Within r²SCAN, Mg$_{4}$ClF$_{7}$ [Pm, no. 6] is found to have a mean distance to the closest neighbouring atom of 2.034 Å, a unit-cell parameter a of 5.405 Å, a lattice constant b of 3.157 Å, a lattice parameter β (conventional cell) of 99.86 degrees and a mean first-shell distance ⟨R⟩ for the Mg site of 2.098 Å.

Ta$_{2}$TiCo$_{9}$ [P$\bar{3}$m1, no. 164] (biaxially strained by +3% in the (0001) plane, cell otherwise fixed) was studied in r²SCAN, where its mean distance to the closest neighbouring atom equals 2.548 Å, its shortest bond length from Co to its first coordination sphere equals 2.542 Å and its longest Co bond length in the first coordination shell equals 2.625 Å.

Within r²SCAN, OsGa3 [P42/mnm] (+2.4% biaxial strain in the (001) plane, other dimensions held) is found to have a mean distance to the closest neighbouring atom of 2.499 Å, a shortest bond length from Os to its first coordination sphere of 2.489 Å and a longest Os bond length in the first coordination shell of 3.037 Å.

Cs$_{2}$KMoBrF$_{5}$ [I4mm, no. 107] (biaxially strained by +3% in the (001) plane, cell otherwise fixed) was studied in HSE06, where its mean distance to the closest neighbouring atom equals 2.384 Å, its shortest bond length from Cs to its first coordination sphere equals 3.039 Å and its longest Cs bond length in the first coordination shell equals 3.039 Å.

ordered In$_{0.5}$Al$_{0.5}$Se [C2/m, no. 12] (same cell size and shape as InAlS$_{2}$) was studied in r²SCAN, where its mean distance to the closest neighbouring atom equals 2.460 Å and its mean distance d$_{avg}$ of the 2 nearest atoms from the Se site equals 2.342 Å.

Within r²SCAN, rutile GeO$_{2}$ (+2% [110] uniaxial strain, lateral dimensions fixed) is found to have a mean distance to the closest neighbouring atom of 1.881 Å, a shortest bond length from Ge to its first coordination sphere of 1.874 Å and a longest Ge bond length in the first coordination shell of 1.954 Å.

BaAg$_{2}$SnS$_{4}$ [I222, no. 23] (-3.6% [010] uniaxial strain, lateral dimensions fixed) was studied in HSE06, where its mean distance to the closest neighbouring atom equals 2.521 Å, its shortest bond length from Sn to its first coordination sphere equals 2.386 Å and its longest Sn bond length in the first coordination shell equals 2.386 Å.

Within r²SCAN, Ca2LaNbO6 [R3] (+2% biaxial strain in the (0001) plane, other dimensions held) is found to have a mean distance to the closest neighbouring atom of 2.120 Å, a shortest bond length from Nb to its first coordination sphere of 1.956 Å and a longest Nb bond length in the first coordination shell of 2.111 Å.

Within r²SCAN, HfRe [Pm$\bar{3}$m, no. 221] (same cell size and shape as TiRe) is found to have a mean distance to the closest neighbouring atom of 2.689 Å and a mean distance d$_{avg}$ of the 8 nearest atoms from the Hf site of 2.689 Å.

LaNb$_{2}$Ru$_{3}$ [P4/mmm, no. 123] (biaxially strained by +2.4% in the (100) plane, cell otherwise fixed) was studied in r²SCAN, where its mean distance to the closest neighbouring atom equals 2.757 Å, its shortest bond length from Ru to its first coordination sphere equals 2.637 Å and its longest Ru bond length in the first coordination shell equals 3.244 Å.

V2Rh [Fd-3m] (on the lattice of Fe2Rh) was studied in r²SCAN, where its mean distance to the closest neighbouring atom equals 2.519 Å and its mean distance d$_{avg}$ of the 6 nearest atoms from the V site equals 2.382 Å.

SnCd$_{6}$S$_{3}$Te$_{4}$ [Cm, no. 8] (same cell size and shape as SnGe$_{6}$S$_{3}$Te$_{4}$) was studied in PBEsol, where its mean distance to the closest neighbouring atom equals 2.722 Å.

Within r²SCAN, Sn3Ge8Pb [P3m1] (-2.25% biaxial strain in the (11-20) plane, other dimensions held) is found to have a mean distance to the closest neighbouring atom of 2.525 Å, a shortest bond length from Sn to its first coordination sphere of 2.576 Å and a longest Sn bond length in the first coordination shell of 2.623 Å.

Within PBEsol, Ti$_{3}$VC$_{2}$ [R$\bar{3}$m, no. 166] (same cell size and shape as Ti$_{3}$TaC$_{2}$) is found to have a mean distance to the closest neighbouring atom of 2.064 Å and a mean distance d$_{avg}$ of the 3 nearest atoms from the V site of 2.021 Å.

Within r²SCAN, Ag$_{2}$Tl [Cm, no. 8] (remark: doubtful: two programs disagree under PBEsol) is found to have a mean distance to the closest neighbouring atom of 2.878 Å, a c lattice constant of 7.428 Å, a lattice parameter β (conventional cell) of 93.59 degrees and a mean distance d$_{avg}$ of the 12 nearest atoms from the Tl site of 3.223 Å.

Within r²SCAN, VPd [P4/nmm, no. 129] (same cell size and shape as TaPd) is found to have a mean distance to the closest neighbouring atom of 2.680 Å and a mean distance d$_{avg}$ of the 14 nearest atoms from the V site of 2.936 Å.

Within r²SCAN, TiNbIn [I4mm, no. 107] (same cell size and shape as HfNbIn) is found to have a mean distance to the closest neighbouring atom of 2.936 Å and a mean distance d$_{avg}$ of the 14 nearest atoms from the Ti site of 3.180 Å.

ZrRuFeSn [F$\bar{4}$3m, no. 216] (+2.4% [110] uniaxial strain, lateral dimensions fixed) was studied in r²SCAN, where its mean distance to the closest neighbouring atom equals 2.740 Å, its shortest bond length from Ru to its first coordination sphere equals 2.744 Å and its longest Ru bond length in the first coordination shell equals 2.785 Å.

TiNbAgAl5 [P4/mmm] (on the lattice of TiNbCuAl5) was studied in r²SCAN, where its mean distance to the closest neighbouring atom equals 2.687 Å and its mean distance d$_{avg}$ of the 12 nearest atoms from the Ag site equals 2.803 Å.

ordered Ba$_{0.8}$Ca$_{0.2}$Se [I4/mmm, no. 139] (same cell size and shape as Ba$_{4}$CaTe$_{5}$) was studied in r²SCAN, where its mean distance to the closest neighbouring atom equals 3.309 Å and its mean distance d$_{avg}$ of the 6 nearest atoms from the Se site equals 3.476 Å.

SnSi$_{6}$C [Pm, no. 6] (biaxially strained by -2.25% in the (100) plane, cell otherwise fixed) was studied in r²SCAN, where its mean distance to the closest neighbouring atom equals 2.136 Å, its shortest bond length from Sn to its first coordination sphere equals 2.525 Å and its longest Sn bond length in the first coordination shell equals 2.565 Å.

Ti$_{4}$CN$_{3}$ [Pmmm, no. 47] (same cell size and shape as Zr$_{4}$CN$_{3}$) was studied in r²SCAN, where its mean distance to the closest neighbouring atom equals 2.286 Å and its mean distance d$_{avg}$ of the 6 nearest atoms from the Ti site equals 2.310 Å.

ordered Hf$_{0.5}$Ti$_{0.5}$Al [P4/mmm, no. 123] (sheared by +3% between the [001] and [110] axes) was studied in r²SCAN, where its mean distance to the closest neighbouring atom equals 2.881 Å, its shortest bond length from Ti to its first coordination sphere equals 2.881 Å and its longest Ti bond length in the first coordination shell equals 2.942 Å.

Hg5SSe4 [I-4m2] (on the lattice of Cd5SSe4) was studied in r²SCAN, where its mean distance to the closest neighbouring atom equals 2.625 Å and its mean distance d$_{avg}$ of the 4 nearest atoms from the Hg site equals 2.634 Å.